Relaxed structures from a DFT study of these cases:
- bis(ethylcyclopentadienyl)ruthenium adsorbed on a full inhibitor layer of 1,3-diisopropylimidazol-2-ylidene (bound by IiPr → C9H15N2* + ½ H2; 1.7 per nm²) on bare TiN(100)
- bis(ethylcyclopentadienyl)ruthenium adsorbed on a full inhibitor layer of 1,3-diisopropylimidazol-2-ylidene (bound by IiPr → C9H15N2* + ½ H2; 1.7 per nm²), less one molecule per cell, on bare TiN(100)

They can include metastable forms and reference structures, such as a clean host or a free molecule. Learned potentials proposed many of the starting structures, and made any amorphous part.

A slab (C41H63N86RuTi80), relaxed in r2SCAN+rVV10 with the first 80 atoms held:
271
Lattice="13.3585 0 0 0 13.3585 0 0 0 30" pbc="T T F"
N 0 0 6
N 6.679 0 6
Ti 4.676 0.668 6
Ti 11.355 0.668 6
N 2.672 1.336 6
N 9.351 1.336 6
Ti 0.668 2.004 6
Ti 7.347 2.004 6
N 5.343 2.672 6
N 12.023 2.672 6
Ti 3.34 3.34 6
Ti 10.019 3.34 6
N 1.336 4.008 6
N 8.015 4.008 6
Ti 6.011 4.676 6
Ti 12.691 4.676 6
N 4.008 5.343 6
N 10.687 5.343 6
Ti 2.004 6.011 6
Ti 8.683 6.011 6
N 0 6.679 6
N 6.679 6.679 6
Ti 4.676 7.347 6
Ti 11.355 7.347 6
N 2.672 8.015 6
N 9.351 8.015 6
Ti 0.668 8.683 6
Ti 7.347 8.683 6
N 5.343 9.351 6
N 12.023 9.351 6
Ti 3.34 10.019 6
Ti 10.019 10.019 6
N 1.336 10.687 6
N 8.015 10.687 6
Ti 6.011 11.355 6
Ti 12.691 11.355 6
N 4.008 12.023 6
N 10.687 12.023 6
Ti 2.004 12.691 6
Ti 8.683 12.691 6
Ti 0 0 8.112
Ti 6.679 0 8.112
N 4.676 0.668 8.112
N 11.355 0.668 8.112
Ti 2.672 1.336 8.112
Ti 9.351 1.336 8.112
N 0.668 2.004 8.112
N 7.347 2.004 8.112
Ti 5.343 2.672 8.112
Ti 12.023 2.672 8.112
N 3.34 3.34 8.112
N 10.019 3.34 8.112
Ti 1.336 4.008 8.112
Ti 8.015 4.008 8.112
N 6.011 4.676 8.112
N 12.691 4.676 8.112
Ti 4.008 5.343 8.112
Ti 10.687 5.343 8.112
N 2.004 6.011 8.112
N 8.683 6.011 8.112
Ti 0 6.679 8.112
Ti 6.679 6.679 8.112
N 4.676 7.347 8.112
N 11.355 7.347 8.112
Ti 2.672 8.015 8.112
Ti 9.351 8.015 8.112
N 0.668 8.683 8.112
N 7.347 8.683 8.112
Ti 5.343 9.351 8.112
Ti 12.023 9.351 8.112
N 3.34 10.019 8.112
N 10.019 10.019 8.112
Ti 1.336 10.687 8.112
Ti 8.015 10.687 8.112
N 6.011 11.355 8.112
N 12.691 11.355 8.112
Ti 4.008 12.023 8.112
Ti 10.687 12.023 8.112
N 2.004 12.691 8.112
N 8.683 12.691 8.112
N 0.001 -0.001 10.246
Ti 4.671 0.644 10.225
Ti 11.354 0.675 10.244
N 2.665 1.336 10.237
N 9.351 1.335 10.246
Ti 0.639 2.019 10.233
Ti 7.348 2.011 10.23
N 5.345 2.665 10.233
Ti 3.347 3.332 10.222
Ti 10.056 3.344 10.233
N 1.331 4.012 10.242
N 8.023 4.004 10.231
Ti 6.009 4.68 10.222
Ti 12.656 4.664 10.237
N 4.007 5.35 10.234
N 10.687 5.347 10.241
Ti 2.002 6.013 10.224
Ti 8.71 5.993 10.218
N -0.001 6.678 10.24
N 6.686 6.682 10.233
Ti 4.678 7.374 10.229
Ti 11.361 7.353 10.237
N 2.665 8.024 10.236
N 9.348 8.018 10.24
Ti 0.645 8.701 10.227
Ti 7.325 8.697 10.241
N 12.025 9.349 10.246
N 5.346 9.351 10.246
Ti 3.377 10.029 10.239
Ti 10.057 10.025 10.228
N 1.334 10.693 10.24
N 8.014 10.684 10.243
Ti 5.977 11.342 10.237
Ti 12.648 11.349 10.237
N 4.007 12.021 10.244
N 10.684 12.027 10.246
Ti 2.026 12.685 10.226
Ti 8.708 12.669 10.232
N 6.687 13.351 10.239
N 12.023 2.669 10.259
Ti 6.676 0.009 12.226
Ti 13.34 0.007 12.23
Ti 2.674 1.332 12.22
Ti 9.365 1.325 12.233
Ti 5.345 2.68 12.232
Ti 1.345 4.016 12.23
Ti 8.006 4 12.232
Ti 4.009 5.346 12.222
Ti 6.679 6.681 12.214
Ti 13.351 6.678 12.225
Ti 2.665 8.016 12.226
Ti 9.361 8.008 12.223
Ti 1.335 10.705 12.22
Ti 8.01 10.68 12.241
N 10.011 3.322 12.316
N 8.671 6.018 12.335
N 10.01 9.998 12.315
N 6.028 11.364 12.349
N 4.675 0.677 12.354
N 11.355 0.666 12.384
N 0.681 2.009 12.387
N 7.35 2 12.387
Ti 12.044 2.712 12.438
N 3.341 3.342 12.386
N 6.011 4.682 12.382
N 12.702 4.702 12.356
Ti 10.665 5.327 12.402
N 2.004 6.016 12.403
N 4.671 7.338 12.37
N 11.354 7.343 12.372
N 0.674 8.687 12.35
N 7.362 8.673 12.391
Ti 5.343 9.342 12.406
Ti 12.038 9.365 12.407
N 3.316 10.016 12.356
N 12.702 11.378 12.356
Ti 4.021 11.994 12.421
Ti 10.672 11.992 12.423
N 1.996 12.696 12.363
N 8.674 12.693 12.364
H 8.173 4.972 14.546
H 2.015 9.177 14.536
H 8.969 3.364 14.599
C 10.33 5.07 14.638
H 6.547 7.309 14.6
H 0.066 7.561 14.619
C 12.071 3.204 14.729
C 5.197 9.541 14.671
C 12.123 9.763 14.669
H 9.096 9.961 14.7
H 8.281 11.554 14.672
C 10.451 11.677 14.682
C 4.182 11.896 14.701
H 6.17 12.799 14.728
H 0.331 1.162 14.781
H 6.223 2.125 14.805
H 1.976 3.006 14.849
H 4.738 3.115 14.818
H 4.218 6.537 14.788
H 9.519 7.044 14.781
H 2.378 13.063 14.847
H 9.695 0.311 14.866
H 4.818 0.582 14.858
C 9.005 4.394 14.971
H 6.33 3.84 15.104
H 11.247 7.007 15.092
H 2.459 7.548 15.087
C 9.138 10.992 15.067
H 11.415 0.215 15.191
H 2.119 11.367 15.194
C 5.17 12.958 15.163
C 5.716 2.961 15.292
N 11.372 4.238 15.294
C 10.319 6.463 15.258
C 1.885 8.444 15.333
N 4.658 10.62 15.299
N 11.534 10.84 15.269
C 2.825 12.194 15.328
C 10.468 13.05 15.333
C 0.427 8.064 15.521
H 5.256 5.34 15.575
C 4.893 6.362 15.628
C 6.053 7.343 15.579
N 12.927 9.243 15.65
H 2.652 1.604 15.695
C 0.485 1.688 15.727
C 1.858 2.353 15.718
N 5.548 8.709 15.701
N 12.803 2.715 15.778
H 7.945 1.075 16.104
H 8.823 4.33 16.056
H 2.31 8.869 16.247
H 8.996 10.954 16.162
H 10.082 6.484 16.336
H 5.316 12.969 16.256
H 2.88 12.408 16.409
H 10.22 13.032 16.409
H 7.542 6.079 16.465
H 0.731 6.171 16.487
H 1.993 2.953 16.622
C 11.642 4.346 16.64
H 4.336 6.486 16.561
C 11.961 10.969 16.575
C 7.086 7.048 16.656
C 0.267 7.132 16.714
H 7.871 7.805 16.668
C 4.673 10.455 16.671
H 0.886 13.169 16.714
C 5.57 2.698 16.789
C 12.848 9.976 16.813
C 0.331 0.727 16.901
C 7.996 1.749 16.947
H 4.966 1.8 16.942
C 12.557 3.404 16.946
H 12.576 6.957 16.943
C 5.224 9.25 16.926
H 12.643 0.468 17.051
H 11.597 11.738 17.231
H 5.028 3.521 17.267
H 11.155 5.064 17.273
C 6.916 2.559 17.433
H 4.304 11.199 17.352
H 10.129 1.568 17.61
H 6.627 7 17.645
H 0.758 7.54 17.601
C 9.151 2.005 17.747
H 0.061 9.738 17.693
H 0.715 1.167 17.825
H 13.046 3.173 17.875
H 5.415 8.75 17.858
H 4.408 0.023 18.219
H 6.715 11.858 18.209
C 7.419 3.304 18.548
C 8.792 2.963 18.744
Ru 7.57 1.171 18.988
H 6.849 4.014 19.13
C 6.884 12.473 19.082
C 4.473 0.089 19.31
H 2.796 1.456 19.383
H 4.38 2.246 19.442
H 9.447 3.364 19.503
H 9.035 12.072 19.562
H 3.91 12.589 19.699
C 5.909 13.316 19.712
C 3.81 1.378 19.778
C 8.115 12.587 19.798
C 6.557 0.593 20.823
C 7.913 0.145 20.876
H 3.745 1.419 20.867
H 6.099 1.292 21.506
H 8.653 0.445 21.602

A slab (C32H48N84RuTi80), relaxed in r2SCAN+rVV10 with the first 80 atoms held:
245
Lattice="13.3585 0 0 0 13.3585 0 0 0 27.5" pbc="T T F"
N 0 0 6
N 6.679 0 6
Ti 4.676 0.668 6
Ti 11.355 0.668 6
N 2.672 1.336 6
N 9.351 1.336 6
Ti 0.668 2.004 6
Ti 7.347 2.004 6
N 5.343 2.672 6
N 12.023 2.672 6
Ti 3.34 3.34 6
Ti 10.019 3.34 6
N 1.336 4.008 6
N 8.015 4.008 6
Ti 6.011 4.676 6
Ti 12.691 4.676 6
N 4.008 5.343 6
N 10.687 5.343 6
Ti 2.004 6.011 6
Ti 8.683 6.011 6
N 0 6.679 6
N 6.679 6.679 6
Ti 4.676 7.347 6
Ti 11.355 7.347 6
N 2.672 8.015 6
N 9.351 8.015 6
Ti 0.668 8.683 6
Ti 7.347 8.683 6
N 5.343 9.351 6
N 12.023 9.351 6
Ti 3.34 10.019 6
Ti 10.019 10.019 6
N 1.336 10.687 6
N 8.015 10.687 6
Ti 6.011 11.355 6
Ti 12.691 11.355 6
N 4.008 12.023 6
N 10.687 12.023 6
Ti 2.004 12.691 6
Ti 8.683 12.691 6
Ti 0 0 8.112
Ti 6.679 0 8.112
N 4.676 0.668 8.112
N 11.355 0.668 8.112
Ti 2.672 1.336 8.112
Ti 9.351 1.336 8.112
N 0.668 2.004 8.112
N 7.347 2.004 8.112
Ti 5.343 2.672 8.112
Ti 12.023 2.672 8.112
N 3.34 3.34 8.112
N 10.019 3.34 8.112
Ti 1.336 4.008 8.112
Ti 8.015 4.008 8.112
N 6.011 4.676 8.112
N 12.691 4.676 8.112
Ti 4.008 5.343 8.112
Ti 10.687 5.343 8.112
N 2.004 6.011 8.112
N 8.683 6.011 8.112
Ti 0 6.679 8.112
Ti 6.679 6.679 8.112
N 4.676 7.347 8.112
N 11.355 7.347 8.112
Ti 2.672 8.015 8.112
Ti 9.351 8.015 8.112
N 0.668 8.683 8.112
N 7.347 8.683 8.112
Ti 5.343 9.351 8.112
Ti 12.023 9.351 8.112
N 3.34 10.019 8.112
N 10.019 10.019 8.112
Ti 1.336 10.687 8.112
Ti 8.015 10.687 8.112
N 6.011 11.355 8.112
N 12.691 11.355 8.112
Ti 4.008 12.023 8.112
Ti 10.687 12.023 8.112
N 2.004 12.691 8.112
N 8.683 12.691 8.112
Ti 4.667 0.643 10.222
Ti 11.342 0.643 10.221
N 2.671 1.334 10.237
N 9.348 1.33 10.24
Ti 0.668 2.009 10.216
Ti 7.346 2.009 10.221
N 5.342 2.667 10.239
N 12.02 2.666 10.234
Ti 3.343 3.337 10.218
Ti 10.016 3.339 10.223
N 1.336 4.009 10.239
N 8.015 4.007 10.237
Ti 6.015 4.681 10.225
Ti 12.686 4.681 10.221
N 4.01 5.35 10.239
N 10.688 5.349 10.234
Ti 2.005 6.011 10.223
Ti 8.686 6.004 10.233
N 0.001 6.682 10.232
N 6.682 6.684 10.235
Ti 4.683 7.374 10.236
Ti 11.363 7.37 10.237
N 2.669 8.023 10.239
Ti 0.647 8.694 10.23
Ti 7.326 8.697 10.243
N 5.346 9.353 10.245
N 12.025 9.351 10.247
Ti 3.375 10.03 10.238
Ti 10.054 10.031 10.239
N 1.334 10.688 10.239
Ti 5.975 11.343 10.24
Ti 12.652 11.343 10.233
N 4.006 12.021 10.245
N 10.684 12.02 10.249
Ti 2.029 12.68 10.221
Ti 8.707 12.674 10.233
N 0.003 13.353 10.238
N 6.683 13.351 10.245
N 9.348 8.021 10.25
N 8.014 10.686 10.251
Ti 6.669 0.009 12.231
Ti 13.353 0.013 12.218
Ti 2.672 1.339 12.224
Ti 9.348 1.326 12.229
Ti 5.347 2.677 12.228
Ti 12.027 2.677 12.218
Ti 1.337 4.005 12.232
Ti 8.013 3.995 12.245
Ti 4.006 5.339 12.227
Ti 10.688 5.342 12.236
Ti 0.001 6.673 12.221
Ti 6.677 6.676 12.226
Ti 2.668 8.009 12.23
Ti 9.355 8.013 12.237
Ti 1.333 10.7 12.223
Ti 8.018 10.695 12.245
N 0.678 8.68 12.348
N 3.312 10.017 12.348
N 12.711 11.376 12.342
N 1.994 12.701 12.34
N 4.676 0.678 12.359
N 11.36 0.677 12.353
N 0.667 2.004 12.393
N 7.346 1.998 12.375
N 3.341 3.339 12.393
N 10.018 3.334 12.363
N 6.007 4.676 12.391
N 12.691 4.671 12.389
N 2.003 6.009 12.396
N 8.681 6.01 12.402
N 4.67 7.337 12.381
N 11.354 7.335 12.394
N 7.359 8.684 12.386
Ti 12.033 9.345 12.407
Ti 5.335 9.37 12.399
N 10.008 10.008 12.359
N 6.021 11.377 12.366
Ti 3.999 12.01 12.429
Ti 10.708 11.996 12.434
N 8.68 12.694 12.379
H 6.561 7.549 14.395
H 13.307 7.382 14.539
H 10.059 5.244 14.604
H 2.082 8.769 14.587
C 5.159 9.63 14.639
H 10.896 2.831 14.688
C 12.21 9.692 14.651
C 10.794 11.819 14.726
C 3.899 11.871 14.713
H 7.94 4.685 14.845
H 1.864 11.055 14.838
H 4.254 0.64 14.936
H 10.533 0.585 14.861
H 9.117 10.437 14.881
H 1.962 12.815 14.893
H 8.668 12.154 14.971
H 5.713 13.019 15.046
H 12.207 0.09 15.066
H 11.752 5.071 15.111
H 4.548 6.375 15.071
H 2.327 7.076 15.097
C 2.457 11.899 15.218
C 7.926 3.714 15.327
N 4.532 10.646 15.293
N 11.766 10.824 15.268
C 9.421 11.418 15.267
C 4.651 13.055 15.314
C 11.171 13.177 15.298
C 10.721 4.849 15.387
C 1.845 8.022 15.351
H 5.73 3.27 15.474
C 6.305 7.551 15.459
C 0.341 7.812 15.466
C 10.511 3.355 15.574
N 5.599 8.815 15.641
N 12.983 9.08 15.605
C 6.751 2.974 15.671
H 5.915 5.446 15.732
C 9.078 2.97 15.757
C 5.378 6.391 15.781
H 8.239 8.381 15.939
H 8.141 6.61 16.065
C 7.607 7.544 16.243
C 7.164 1.77 16.308
H 10.467 5.4 16.296
H 2.269 8.382 16.292
H 2.379 11.857 16.316
C 8.589 1.763 16.357
H 11.099 2.989 16.421
H 0.411 5.882 16.411
H 9.409 11.354 16.369
H 4.591 13.091 16.416
H 11.045 13.253 16.392
C 0.008 6.875 16.62
C 12.257 10.905 16.557
H 6.515 1.001 16.695
C 4.579 10.45 16.66
H 9.195 0.981 16.784
H 4.965 6.492 16.788
H 12.29 6.793 16.76
C 13.028 9.816 16.768
C 5.247 9.297 16.883
H 12.025 11.717 17.22
H 7.43 7.621 17.318
H 4.151 11.142 17.361
Ru 7.864 3.456 17.503
H 0.456 7.224 17.553
H 0.245 9.519 17.627
H 5.503 8.797 17.801
H 8.987 6.033 18.334
H 10.679 1.819 18.483
H 6.305 5.731 18.504
H 11.077 4.321 18.571
C 8.465 5.168 18.716
C 7.048 5.012 18.809
C 9.092 3.99 19.232
C 11.003 2.327 19.393
C 6.788 3.732 19.384
C 10.568 3.787 19.38
H 12.088 2.245 19.466
C 8.044 3.103 19.642
H 5.814 3.31 19.582
H 8.177 2.119 20.066
H 10.573 1.793 20.242
H 10.895 4.268 20.31

A slab (C32H48N84RuTi80), relaxed in r2SCAN+rVV10 with the first 80 atoms held:
245
Lattice="13.3585 0 0 0 13.3585 0 0 0 27.5" pbc="T T F"
N 0 0 6
N 6.679 0 6
Ti 4.676 0.668 6
Ti 11.355 0.668 6
N 2.672 1.336 6
N 9.351 1.336 6
Ti 0.668 2.004 6
Ti 7.347 2.004 6
N 5.343 2.672 6
N 12.023 2.672 6
Ti 3.34 3.34 6
Ti 10.019 3.34 6
N 1.336 4.008 6
N 8.015 4.008 6
Ti 6.011 4.676 6
Ti 12.691 4.676 6
N 4.008 5.343 6
N 10.687 5.343 6
Ti 2.004 6.011 6
Ti 8.683 6.011 6
N 0 6.679 6
N 6.679 6.679 6
Ti 4.676 7.347 6
Ti 11.355 7.347 6
N 2.672 8.015 6
N 9.351 8.015 6
Ti 0.668 8.683 6
Ti 7.347 8.683 6
N 5.343 9.351 6
N 12.023 9.351 6
Ti 3.34 10.019 6
Ti 10.019 10.019 6
N 1.336 10.687 6
N 8.015 10.687 6
Ti 6.011 11.355 6
Ti 12.691 11.355 6
N 4.008 12.023 6
N 10.687 12.023 6
Ti 2.004 12.691 6
Ti 8.683 12.691 6
Ti 0 0 8.112
Ti 6.679 0 8.112
N 4.676 0.668 8.112
N 11.355 0.668 8.112
Ti 2.672 1.336 8.112
Ti 9.351 1.336 8.112
N 0.668 2.004 8.112
N 7.347 2.004 8.112
Ti 5.343 2.672 8.112
Ti 12.023 2.672 8.112
N 3.34 3.34 8.112
N 10.019 3.34 8.112
Ti 1.336 4.008 8.112
Ti 8.015 4.008 8.112
N 6.011 4.676 8.112
N 12.691 4.676 8.112
Ti 4.008 5.343 8.112
Ti 10.687 5.343 8.112
N 2.004 6.011 8.112
N 8.683 6.011 8.112
Ti 0 6.679 8.112
Ti 6.679 6.679 8.112
N 4.676 7.347 8.112
N 11.355 7.347 8.112
Ti 2.672 8.015 8.112
Ti 9.351 8.015 8.112
N 0.668 8.683 8.112
N 7.347 8.683 8.112
Ti 5.343 9.351 8.112
Ti 12.023 9.351 8.112
N 3.34 10.019 8.112
N 10.019 10.019 8.112
Ti 1.336 10.687 8.112
Ti 8.015 10.687 8.112
N 6.011 11.355 8.112
N 12.691 11.355 8.112
Ti 4.008 12.023 8.112
Ti 10.687 12.023 8.112
N 2.004 12.691 8.112
N 8.683 12.691 8.112
Ti 4.666 0.649 10.226
Ti 11.344 0.64 10.226
N 2.67 1.332 10.24
N 9.349 1.332 10.242
Ti 0.669 2.005 10.22
Ti 7.347 2.014 10.224
N 5.343 2.667 10.233
N 12.02 2.665 10.239
Ti 3.343 3.335 10.221
Ti 10.014 3.335 10.222
N 1.337 4.006 10.239
N 8.016 4.008 10.239
Ti 6.017 4.676 10.226
Ti 12.69 4.68 10.219
N 10.687 5.348 10.234
N 4.01 5.35 10.239
Ti 2.003 6.008 10.217
Ti 8.681 6.004 10.231
N 0.002 6.683 10.225
N 6.681 6.683 10.236
Ti 4.687 7.373 10.234
Ti 11.364 7.373 10.228
N 2.669 8.021 10.243
N 9.348 8.022 10.244
Ti 0.646 8.696 10.238
Ti 7.326 8.696 10.233
N 5.346 9.353 10.248
N 12.025 9.353 10.24
Ti 3.375 10.03 10.231
Ti 10.055 10.034 10.239
N 1.334 10.687 10.246
N 8.014 10.688 10.246
Ti 5.974 11.342 10.236
Ti 12.655 11.344 10.241
N 4.004 12.022 10.244
Ti 2.026 12.677 10.231
Ti 8.708 12.68 10.229
N 0.003 13.352 10.243
N 6.683 13.354 10.246
N 10.686 12.02 10.251
Ti 6.672 0.01 12.228
Ti 13.353 0.009 12.23
Ti 2.673 1.336 12.232
Ti 9.35 1.334 12.236
Ti 5.345 2.683 12.229
Ti 12.026 2.677 12.223
Ti 1.337 4.006 12.23
Ti 4.005 5.345 12.226
Ti 10.687 5.343 12.221
Ti 0.003 6.671 12.215
Ti 6.678 6.679 12.224
Ti 2.673 8.006 12.227
Ti 9.35 8.012 12.229
Ti 1.338 10.687 12.241
Ti 8.013 10.695 12.233
Ti 8.018 4 12.256
N 3.326 10.006 12.325
N 6.024 11.38 12.348
N 4.678 0.677 12.372
N 11.357 0.676 12.366
N 0.667 2.005 12.395
N 7.347 2.001 12.376
N 3.339 3.342 12.386
N 10.028 3.338 12.366
N 6.008 4.679 12.379
N 12.69 4.675 12.39
N 2.004 6.008 12.395
N 8.685 6.015 12.403
N 4.671 7.337 12.395
N 11.351 7.334 12.366
N 0.684 8.677 12.379
N 7.356 8.684 12.368
Ti 12.025 9.35 12.388
Ti 5.333 9.359 12.406
N 9.996 10.012 12.358
N 12.707 11.369 12.36
Ti 4.003 12.016 12.417
Ti 10.7 11.993 12.443
N 1.996 12.699 12.366
N 8.675 12.695 12.36
H 13.238 7.42 14.339
H 6.628 7.575 14.533
H 4.95 2.692 14.648
C 11.898 9.524 14.628
C 5.426 9.79 14.654
H 2.502 10.075 14.716
C 3.866 11.777 14.687
C 10.756 11.822 14.741
H 7.759 4.98 14.839
H 1.699 11.669 14.766
H 3.123 0.417 14.912
H 11.297 0.557 14.903
H 11.07 6.375 14.929
H 8.822 12.789 14.88
H 8.841 8.634 14.953
H 8.74 11.037 15.002
H 12.668 12.816 15.031
H 5.211 4.365 15.115
C 2.565 11.092 15.115
H 4.861 0.3 15.176
H 10.116 3.701 15.156
C 7.889 3.966 15.196
N 4.966 10.939 15.231
N 11.33 10.558 15.303
C 9.332 11.917 15.286
C 11.614 12.954 15.306
C 3.909 13.148 15.345
C 5.363 3.334 15.447
C 9.14 3.294 15.373
H 12.391 5.269 15.368
C 12.928 7.363 15.386
C 6.871 7.933 15.537
C 6.83 3.071 15.568
C 11.929 6.234 15.59
H 8.795 6.974 15.596
N 12.293 8.66 15.611
N 6.275 9.268 15.591
C 8.382 7.98 15.701
C 8.859 1.977 15.84
H 1.354 6.297 15.908
C 7.442 1.841 15.963
H 9.587 1.22 16.081
H 1.497 8.055 16.083
C 0.83 7.201 16.222
H 2.477 11.023 16.212
H 6.925 0.948 16.284
H 5.12 6.986 16.377
H 9.282 11.989 16.387
H 11.579 13.021 16.408
H 3.707 13.124 16.43
H 3.484 3.168 16.51
H 6.61 6.025 16.523
C 5.536 11.124 16.475
H 11.569 6.224 16.622
C 6.195 7.033 16.563
C 4.553 3.056 16.707
H 8.67 8.358 16.686
C 6.363 10.076 16.703
C 11.37 10.331 16.666
C 11.97 9.136 16.863
H 4.723 2.041 17.07
H 5.314 11.971 17.098
H 11.362 2.738 17.183
Ru 8.141 3.417 17.303
H 0.602 7.106 17.286
H 10.984 11.034 17.382
H 4.841 3.748 17.5
H 7 9.853 17.541
H 6.352 7.418 17.574
H 12.198 8.603 17.77
C 11.677 2.846 18.222
H 12.763 2.949 18.246
H 11.282 4.96 18.326
H 8.876 6.049 18.368
H 11.421 1.92 18.741
C 8.596 5.052 18.676
C 9.508 3.975 18.92
C 11.001 4.052 18.865
C 7.267 4.591 18.929
H 6.365 5.178 18.853
C 8.724 2.845 19.319
C 7.348 3.225 19.327
H 9.109 1.869 19.576
H 6.516 2.59 19.591
H 11.378 4.176 19.888

A slab (C18H30N84Ti80), relaxed in r2SCAN+rVV10 with the first 80 atoms held:
212
Lattice="13.3585 0 0 0 13.3585 0 0 0 25" pbc="T T F"
N 0 0 6
N 6.679 0 6
Ti 4.676 0.668 6
Ti 11.355 0.668 6
N 2.672 1.336 6
N 9.351 1.336 6
Ti 0.668 2.004 6
Ti 7.347 2.004 6
N 5.343 2.672 6
N 12.023 2.672 6
Ti 3.34 3.34 6
Ti 10.019 3.34 6
N 1.336 4.008 6
N 8.015 4.008 6
Ti 6.011 4.676 6
Ti 12.691 4.676 6
N 4.008 5.343 6
N 10.687 5.343 6
Ti 2.004 6.011 6
Ti 8.683 6.011 6
N 0 6.679 6
N 6.679 6.679 6
Ti 4.676 7.347 6
Ti 11.355 7.347 6
N 2.672 8.015 6
N 9.351 8.015 6
Ti 0.668 8.683 6
Ti 7.347 8.683 6
N 5.343 9.351 6
N 12.023 9.351 6
Ti 3.34 10.019 6
Ti 10.019 10.019 6
N 1.336 10.687 6
N 8.015 10.687 6
Ti 6.011 11.355 6
Ti 12.691 11.355 6
N 4.008 12.023 6
N 10.687 12.023 6
Ti 2.004 12.691 6
Ti 8.683 12.691 6
Ti 0 0 8.112
Ti 6.679 0 8.112
N 4.676 0.668 8.112
N 11.355 0.668 8.112
Ti 2.672 1.336 8.112
Ti 9.351 1.336 8.112
N 0.668 2.004 8.112
N 7.347 2.004 8.112
Ti 5.343 2.672 8.112
Ti 12.023 2.672 8.112
N 3.34 3.34 8.112
N 10.019 3.34 8.112
Ti 1.336 4.008 8.112
Ti 8.015 4.008 8.112
N 6.011 4.676 8.112
N 12.691 4.676 8.112
Ti 4.008 5.343 8.112
Ti 10.687 5.343 8.112
N 2.004 6.011 8.112
N 8.683 6.011 8.112
Ti 0 6.679 8.112
Ti 6.679 6.679 8.112
N 4.676 7.347 8.112
N 11.355 7.347 8.112
Ti 2.672 8.015 8.112
Ti 9.351 8.015 8.112
N 0.668 8.683 8.112
N 7.347 8.683 8.112
Ti 5.343 9.351 8.112
Ti 12.023 9.351 8.112
N 3.34 10.019 8.112
N 10.019 10.019 8.112
Ti 1.336 10.687 8.112
Ti 8.015 10.687 8.112
N 6.011 11.355 8.112
N 12.691 11.355 8.112
Ti 4.008 12.023 8.112
Ti 10.687 12.023 8.112
N 2.004 12.691 8.112
N 8.683 12.691 8.112
Ti 4.664 0.645 10.223
Ti 11.345 0.64 10.225
N 2.669 1.332 10.241
N 9.349 1.333 10.239
Ti 0.667 2.006 10.222
Ti 7.346 2.008 10.219
N 5.342 2.666 10.239
N 12.021 2.665 10.24
Ti 3.34 3.335 10.22
Ti 10.02 3.335 10.219
N 1.336 4.007 10.238
N 8.016 4.008 10.239
Ti 6.012 4.68 10.219
Ti 12.691 4.68 10.221
N 4.009 5.349 10.239
N 10.688 5.349 10.237
Ti 2.004 6.007 10.22
Ti 8.684 6.011 10.225
N 0.002 6.683 10.229
N 6.681 6.682 10.232
Ti 4.687 7.373 10.233
Ti 11.364 7.373 10.232
N 2.669 8.021 10.244
N 9.349 8.023 10.243
Ti 0.645 8.697 10.239
Ti 7.325 8.694 10.232
N 5.346 9.353 10.244
N 12.025 9.354 10.242
Ti 3.374 10.031 10.231
Ti 10.055 10.032 10.241
N 1.335 10.687 10.247
N 8.014 10.688 10.244
Ti 5.974 11.344 10.236
Ti 12.655 11.345 10.241
N 4.004 12.021 10.247
N 10.686 12.02 10.25
Ti 2.026 12.677 10.232
Ti 8.708 12.679 10.225
N 0.004 13.352 10.243
N 6.682 13.353 10.243
Ti 6.672 0.008 12.226
Ti 13.352 0.009 12.232
Ti 2.674 1.334 12.233
Ti 9.351 1.333 12.228
Ti 5.345 2.679 12.227
Ti 12.024 2.679 12.227
Ti 1.338 4.005 12.231
Ti 8.016 4.006 12.231
Ti 4.007 5.342 12.228
Ti 10.685 5.341 12.225
Ti 0.001 6.673 12.219
Ti 6.679 6.673 12.222
Ti 2.674 8.006 12.228
Ti 9.351 8.011 12.231
Ti 1.339 10.689 12.242
Ti 8.014 10.697 12.23
N 3.327 10.006 12.327
N 6.025 11.378 12.35
N 4.68 0.676 12.368
N 11.355 0.677 12.361
N 0.666 2.006 12.394
N 7.347 2.004 12.394
N 3.341 3.338 12.39
N 10.021 3.339 12.391
N 6.011 4.674 12.391
N 12.69 4.675 12.389
N 2.004 6.008 12.395
N 8.683 6.011 12.399
N 4.672 7.334 12.39
N 11.35 7.335 12.374
N 0.684 8.68 12.379
N 7.357 8.684 12.355
Ti 5.337 9.357 12.4
Ti 12.024 9.359 12.394
N 9.995 10.015 12.36
N 12.706 11.372 12.358
Ti 4.008 12.011 12.429
Ti 10.694 12.001 12.446
N 1.998 12.699 12.368
N 8.675 12.695 12.358
H 13.239 7.479 14.342
H 6.627 7.566 14.413
C 11.886 9.562 14.634
C 5.413 9.735 14.642
H 2.415 10.157 14.695
C 3.892 11.763 14.704
C 10.757 11.87 14.74
H 1.725 11.799 14.798
H 3.288 0.451 14.926
H 8.759 8.786 14.866
H 12.697 12.849 14.948
H 8.914 12.982 14.948
H 11.314 0.594 14.958
H 8.678 11.24 15.016
H 11.167 6.321 15.106
C 2.55 11.156 15.123
H 5.007 0.213 15.229
H 8.869 7.059 15.282
N 11.292 10.587 15.303
N 4.939 10.856 15.256
C 9.352 12.052 15.315
C 11.661 12.974 15.292
H 12.593 5.318 15.422
C 12.986 7.438 15.404
C 6.881 7.86 15.433
C 4.018 13.127 15.371
C 8.391 8.007 15.542
N 12.278 8.699 15.619
N 6.199 9.143 15.592
C 12.086 6.246 15.692
H 1.499 6.508 15.892
H 1.54 8.278 15.962
H 6.759 5.845 16.171
C 0.935 7.397 16.18
H 2.464 11.055 16.219
H 5.236 6.743 16.278
C 6.319 6.82 16.391
H 9.329 12.098 16.416
H 11.694 12.99 16.394
C 5.436 10.955 16.541
H 3.793 13.112 16.451
H 8.702 8.278 16.554
C 11.314 10.353 16.666
H 11.822 6.203 16.751
C 6.235 9.882 16.752
C 11.93 9.166 16.868
H 5.188 11.767 17.199
H 0.764 7.352 17.258
H 6.545 7.071 17.43
H 10.906 11.045 17.38
H 6.821 9.598 17.61
H 12.151 8.633 17.776
